Computed values

| Crystal | Symmetry | Theory | Result |
|---|---|---|---|
| Sn₃Ag₅ | #63 | r2SCAN meta-GGA | 4d-projected local density of states at the Fermi level per eV per silver atom 0.057; 5s-projected local density of states at the Fermi level per eV per tin atom 0.076; 5p-projected local density of states at the Fermi level per eV per tin atom 0.60 |
| Sn₆Nb₆Sc | #191 | r2SCAN meta-GGA | 3d-projected local density of states at the Fermi level per eV per scandium atom 0.25; 4d-projected local density of states at the Fermi level per eV per niobium atom 0.28; 5s-projected local density of states at the Fermi level per eV per tin atom 0.013; 5p-projected local density of states at the Fermi level per eV per tin atom 0.084 |
| GaZn₁₆Y₂ | #160 | r2SCAN meta-GGA | 4d-projected local density of states at the Fermi level per eV per yttrium atom 0.51; 3d-projected local density of states at the Fermi level per eV per zinc atom 0.005; 4s-projected local density of states at the Fermi level per eV per gallium atom 0.026; 4p-projected local density of states at the Fermi level per eV per gallium atom 0.17 |
| MgZr2Co2 | P4/mbm | r2SCAN meta-GGA | 4d-projected local density of states at the Fermi level per eV per zirconium atom 1.16; 3d-projected local density of states at the Fermi level per eV per cobalt atom 0.86 |
| Ga₂Th₃ | #127 | r2SCAN meta-GGA | 6d-projected local density of states at the Fermi level per eV per thorium atom 1.08; 5f-projected local density of states at the Fermi level per eV per thorium atom 0.25; 4s-projected local density of states at the Fermi level per eV per gallium atom 0.023; 4p-projected local density of states at the Fermi level per eV per gallium atom 0.35 |
| GaMg₂Ca₃ | #65 | r2SCAN meta-GGA | 3d-projected local density of states at the Fermi level per eV per calcium atom 0.57; 4s-projected local density of states at the Fermi level per eV per gallium atom 0.026; 4p-projected local density of states at the Fermi level per eV per gallium atom 0.73 |
| Al₉Co₂Eu | #191 | r2SCAN meta-GGA | 5d-projected local density of states at the Fermi level per eV per europium atom 0.17; 4f-projected local density of states at the Fermi level per eV per europium atom 0.29; 3d-projected local density of states at the Fermi level per eV per cobalt atom 0.18; 3p-projected local density of states at the Fermi level per eV per aluminum atom 0.10 |
| AuPdBa₅ | #15 | r2SCAN meta-GGA | 5d-projected local density of states at the Fermi level per eV per barium atom 0.54; 4d-projected local density of states at the Fermi level per eV per palladium atom 0.039; 5d-projected local density of states at the Fermi level per eV per gold atom 0.020 |
| La3CuIn3Ge2 | P-62m | r2SCAN meta-GGA | 5d-projected local density of states at the Fermi level per eV per lanthanum atom 0.82; 4f-projected local density of states at the Fermi level per eV per lanthanum atom 0.086; 3d-projected local density of states at the Fermi level per eV per copper atom 0.22; 5s-projected local density of states at the Fermi level per eV per indium atom 0.081; 5p-projected local density of states at the Fermi level per eV per indium atom 0.30; 4s-projected local density of states at the Fermi level per eV per germanium atom 0.024 |
| CuCo₂Ge | #139 | r2SCAN meta-GGA | 3d-projected local density of states at the Fermi level per eV per cobalt atom 1.06; 3d-projected local density of states at the Fermi level per eV per copper atom 0.28; 4s-projected local density of states at the Fermi level per eV per germanium atom 0.014; 4p-projected local density of states at the Fermi level per eV per germanium atom 0.12 |
| Cu3Ag | P21/m | r2SCAN meta-GGA | 3d-projected local density of states at the Fermi level per eV per copper atom 0.098; 4d-projected local density of states at the Fermi level per eV per silver atom 0.049 |
| CaAl6 | P4/nbm | r2SCAN meta-GGA | 3d-projected local density of states at the Fermi level per eV per calcium atom 0.32; 3p-projected local density of states at the Fermi level per eV per aluminum atom 0.22 |
| Zn₂Cu₃ | #12 | r2SCAN meta-GGA | 3d-projected local density of states at the Fermi level per eV per copper atom 0.072; 3d-projected local density of states at the Fermi level per eV per zinc atom 0.007 |
| InNi₄Ca₂As₃ | #115 | r2SCAN meta-GGA | 3d-projected local density of states at the Fermi level per eV per calcium atom 0.34; 3d-projected local density of states at the Fermi level per eV per nickel atom 0.79; 5s-projected local density of states at the Fermi level per eV per indium atom 0.087; 5p-projected local density of states at the Fermi level per eV per indium atom 0.34; 4s-projected local density of states at the Fermi level per eV per arsenic atom 0.048; 4p-projected local density of states at the Fermi level per eV per arsenic atom 0.44 |
| Ga₂InY₅ | #140 | r2SCAN meta-GGA | 4d-projected local density of states at the Fermi level per eV per yttrium atom 0.74; 5s-projected local density of states at the Fermi level per eV per indium atom 0.007; 5p-projected local density of states at the Fermi level per eV per indium atom 0.12; 4s-projected local density of states at the Fermi level per eV per gallium atom 0.019; 4p-projected local density of states at the Fermi level per eV per gallium atom 0.26 |
| BiPt₂Ca₈ | #12 | r2SCAN meta-GGA | 3d-projected local density of states at the Fermi level per eV per calcium atom 0.42; 5d-projected local density of states at the Fermi level per eV per platinum atom 0.081; 6s-projected local density of states at the Fermi level per eV per bismuth atom 0.016; 6p-projected local density of states at the Fermi level per eV per bismuth atom 0.17 |
| Sn₃Ni₁₂Mn | #123 | r2SCAN meta-GGA | 3d-projected local density of states at the Fermi level per eV per manganese atom 0.21; 3d-projected local density of states at the Fermi level per eV per nickel atom 0.73; 5s-projected local density of states at the Fermi level per eV per tin atom 0.048; 5p-projected local density of states at the Fermi level per eV per tin atom 0.18 |
| Al₄Au₄Ba₃ | #217 | r2SCAN meta-GGA | 5d-projected local density of states at the Fermi level per eV per barium atom 1.63; 5d-projected local density of states at the Fermi level per eV per gold atom 0.14; 3p-projected local density of states at the Fermi level per eV per aluminum atom 1.15 |
| AuAg₂Ca | #63 | r2SCAN meta-GGA | 3d-projected local density of states at the Fermi level per eV per calcium atom 0.31; 4d-projected local density of states at the Fermi level per eV per silver atom 0.031; 5d-projected local density of states at the Fermi level per eV per gold atom 0.049 |
| Bi₂YO₄Te | #123 | r2SCAN meta-GGA | 4d-projected local density of states at the Fermi level per eV per yttrium atom 0.003; 6s-projected local density of states at the Fermi level per eV per bismuth atom 0.012; 6p-projected local density of states at the Fermi level per eV per bismuth atom 0.020; 2p-projected local density of states at the Fermi level per eV per oxygen atom 0.017; 5s-projected local density of states at the Fermi level per eV per tellurium atom 0.010; 5p-projected local density of states at the Fermi level per eV per tellurium atom 0.84 |
| Y5Ni6 | Cmmm | r2SCAN meta-GGA | 4d-projected local density of states at the Fermi level per eV per yttrium atom 0.62; 3d-projected local density of states at the Fermi level per eV per nickel atom 0.53 |
| PdSc₂YO | #123 | r2SCAN meta-GGA | 4d-projected local density of states at the Fermi level per eV per yttrium atom 1.04; 3d-projected local density of states at the Fermi level per eV per scandium atom 1.42; 4d-projected local density of states at the Fermi level per eV per palladium atom 0.30; 2p-projected local density of states at the Fermi level per eV per oxygen atom 0.024 |
| RuV₂Nb₃ | #65 | r2SCAN meta-GGA | 4d-projected local density of states at the Fermi level per eV per niobium atom 0.61; 3d-projected local density of states at the Fermi level per eV per vanadium atom 1.12; 4d-projected local density of states at the Fermi level per eV per ruthenium atom 0.36 |
| In₃Au₂Pd₃ | #193 | r2SCAN meta-GGA | 4d-projected local density of states at the Fermi level per eV per palladium atom 0.22; 5d-projected local density of states at the Fermi level per eV per gold atom 0.13; 5s-projected local density of states at the Fermi level per eV per indium atom 0.11; 5p-projected local density of states at the Fermi level per eV per indium atom 0.47 |